The initial uptake of MoOCl4 after the inhibitor butylphosphonic acid (100 Pa; a layer with a one-molecule gap in each cell wherever it stays) on clean Mo(110) compared with amorphous SiO2 with an OH density of 4.1 nm⁻² (precursor at 10 Pa) was studied in transition-state theory on optB88-vdW//r²SCAN+rVV10 (no better than guessing on published processes) (remark: r2SCAN+rVV10 missed its lab check on sticking probabilities; first steps on ideal surfaces, not a film's selectivity; one patch of a glass that a learned potential made; the limits are for a further step that takes 1 s or no time; the slab has a lower form; this approach missed its lab check on selectivity; uptake on SiO2 is rough), where its lower limit of log10 of the uptake rate on Mo(110) over that on SiO2 (250 °C) equals 0.0 and its upper limit of log10 of the uptake rate on Mo(110) over that on SiO2 (250 °C) equals 6.3.